formula; space group; theory; result
CsScBiH; P3m1; DFT (PBEsol); "C33 19.53 GPa; C44 8.87 GPa; Poisson's ratio from the Hill-averaged bulk and shear moduli 0.338; polycrystalline P-wave velocity 2.420 km/s; transverse wave speed cT in a polycrystalline solid 1.197 km/s; Debye characteristic temperature from elastic data 124.2 K"
TaWSiC3; P3m1; DFT (PBEsol); "C33 443.3 GPa; C44 49.75 GPa; Poisson's ratio from the Hill-averaged bulk and shear moduli 0.334; polycrystalline P-wave velocity 5.995 km/s; transverse wave speed cT in a polycrystalline solid 2.996 km/s; Debye characteristic temperature from elastic data 434.2 K"
Lu2PtAl3; R-3m; DFT (PBEsol); "C33 216.9 GPa; C44 65.56 GPa; Drude ħω_p (rms average over x, y and z) 4.480 eV; ωp (basal plane) 4.331 eV; c-axis Drude plasma frequency 4.765 eV; ρ0λ averaged over transport directions 12.60 10⁻¹⁶ Ω m²"
Ta3W2Co; P4/mmm; DFT (PBEsol); "C33 402.7 GPa; C44 66.72 GPa; Poisson's ratio from the Hill-averaged bulk and shear moduli 0.356; polycrystalline P-wave velocity 4.597 km/s; transverse wave speed cT in a polycrystalline solid 2.173 km/s; Debye characteristic temperature from elastic data 290.7 K"
ScGeTe3; P-31m; rVV10; "C33 33.32 GPa; C44 10.46 GPa; Poisson's ratio from the Hill-averaged bulk and shear moduli 0.261"
Mg3PtAl3Si2; P-62m; DFT (PBEsol); "C33 148.6 GPa; C44 49.04 GPa; Poisson's ratio from the Hill-averaged bulk and shear moduli 0.273; polycrystalline P-wave velocity 5.995 km/s; transverse wave speed cT in a polycrystalline solid 3.352 km/s; Debye characteristic temperature from elastic data 431.4 K"
Na2ZnSnS4; I-42m; DFT (PBEsol); "C33 68.66 GPa; C44 2.82 GPa; maximum phonon frequency at Γ (simulation cell) 337.6 cm-1; Poisson's ratio from the Hill-averaged bulk and shear moduli 0.408"
HfZr2Al; P4/mmm; HSE06 hybrid DFT; "C33 163.9 GPa; C44 87.05 GPa; Poisson's ratio from the Hill-averaged bulk and shear moduli 0.244; polycrystalline P-wave velocity 4.964 km/s; transverse wave speed cT in a polycrystalline solid 2.888 km/s; Debye characteristic temperature from elastic data 347.2 K"